PBEsol predicts that tetragonal Ta₅W₄Pd (space group P4/mmm, no. 123) has an elastic constant C33 of 368.4 GPa, an elastic constant C44 of 65.39 GPa, a Poisson's ratio (Hill average) of 0.364, a longitudinal speed of sound in a polycrystal of 4.479 km/s, a transverse speed of sound in a polycrystal of 2.068 km/s and an elastic Debye temperature of 272.3 K.
r²SCAN+rVV10 predicts that neutral oxygen in an interstitial position in hexagonal Hf₄SnC₂Bi (space group P-6m2, no. 187) (supercell size: 32 atoms, reference: pure elements) (remark: doubtful: it includes the strain energy of another functional's geometry) has a formation energy of -2.8 eV.